Calculated properties

Formula	System	Method	Remark	κ_L reduction at 300 K [%]	1/κ_defective − 1/κ_pristine at 300 K [m K/kW]
beta-SiC	lithium substituting for silicon, neutral, 3 unpaired electrons, 1e20 defects/cm³	HSE06 (partly with r2SCAN force constants) + T-matrix and Boltzmann transport	the same calculation in r2SCAN missed its lab check; leaves out scattering by the defect's spin or reorientation; may not be converged in the phonon mesh; the change in the bonds probably reaches beyond the atoms calculated; from a small supercell, whose images affect the defect strongly	57	2.4